Calculated properties

GGA-PBEsol gives tetragonal SiGeO₄ in I4₁md, No. 109 (remark: without LO-TO splitting) a highest Γ-point phonon frequency of 878 1/cm.
PBE+U gives GdOF in Fddd a maximum atom-resolved spin moment of 6.840 μB.
SevenNet-0 (machine-learned potential) predicts that tetragonal TaNbV₂O₁₀ in P4, No. 75 (uniaxially strained by +1.6% along [001]) has a strain energy of 0.887 meV atom⁻¹ and a uniaxial normal stress (compression negative) of 1.224 GPa.
PET-OMAD-S (machine-learned potential) gives orthorhombic TaNbP₂ in Pmm2, No. 25 (Pmm2 ordering, 12% unlike pairs) an energy difference ΔE with respect to the Pmm2 arrangement having 25% dissimilar-atom pairs of 0.852 meV atom⁻¹.
r²SCAN gives MgCu2-type LaAl₂ an electronic density of states near the Fermi level (within about 0.2 eV) of 0.571 states/eV per atom.
SevenNet-0 (machine-learned potential) gives orthorhombic InGa₂AlSb₄ in Pmm2, No. 25 a θD from the mean sound velocity of 180.0 K.
LAK gives rhombohedral HfZr₂Ti₂N₅ in R3m, No. 160 (-0.75% isotropic strain within the (0001) plane) an electronic density of states near the Fermi level (within about 0.2 eV) of 0.349 states/eV per atom.
optB88-vdW predicts that monoclinic BaCaAl₇Ga in P2, No. 3 (+2% isotropic strain within the (010) plane) (remark: doubtful) has an electronic density of states near the Fermi level (within about 0.2 eV) of 0.268 states/eV per atom.
When Au (Fm-3m) is measured, the shear modulus is 27 GPa (polycrystal, pure, annealed), the Young's modulus is 78.5 GPa (fcc, hard-drawn metal), the C11 is 192.3 GPa (fcc, 298 K) and the C12 is 163.8 GPa (fcc, single crystal, 298 K, adiabatic). revTPSS gives fcc Au an electronic density of states near the Fermi level (within about 0.2 eV) of 0.279 states/eV per atom, a mean carrier speed at the Fermi energy of 13.59 10⁵ m/s, a polycrystalline shear modulus in the Voigt-Reuss-Hill approximation of 29.94 GPa, a Young's modulus E in the Hill approximation of 85.00 GPa, a second-order elastic constant C11 of 197.9 GPa and a second-order elastic constant C12 of 165.7 GPa.
PET-MAD-S 1.6+D3(BJ) (machine-learned potential) predicts that Hf3S4Se2 in P-3m1 (P-3m1 order with 33% unlike pairs) has a heat of formation of -1.78 eV atom⁻¹.
GGA-PBE predicts that rhombohedral CaZnFe₄O₈ in R3m, No. 160 has a unit cell dimension a of 5.945 Å, a c-axis length of 15.48 Å, a density ρ of 4.802 g/cm³, an average nearest-neighbor distance ⟨dNN⟩ of 1.971 Å, a distance from iron to the closest atom in its first coordination shell of 1.915 Å and a longest Fe bond length in the first coordination shell of 2.219 Å.
r²SCAN gives monoclinic Sn₂Sb₂Se₅ in Cm, No. 8 an atomic volume of 28.8 Å3/atom.
GGA-PBEsol gives MnCoF2Cl2 in Cmmm an atomic volume of 15.3 Å3/atom.
Measurements on unstrained SiC (phase not stated) find a hole mass of 1 m_e. r2SCAN+rVV10 predicts that hexagonal SiC in P6̄m2, No. 187 (uniaxially strained by -2% along [11̄00]) (remark: doubtful) has a hole conductivity effective mass (directional harmonic mean) of 0.767 m₀.
GGA-PBEsol predicts that RuS2 in Pa-3 (on the lattice of RuSe2) has a softest optical mode frequency at q = 0 (negative if unstable) of 133.0 1/cm.
Measurements on unstrained CuAlSe2 (chalcopyrite, I-42d) find an electronic permittivity of 6.3 (from refractive index squared) and a refractive index of 2.6. GGA-PBEsol gives chalcopyrite CuAlSe₂ (-1.5% isotropic strain within the (001) plane) (remark: doubtful) a ⟨ε∞⟩ of 8.315 and an isotropically averaged refractive index n(λ → ∞) of 2.884.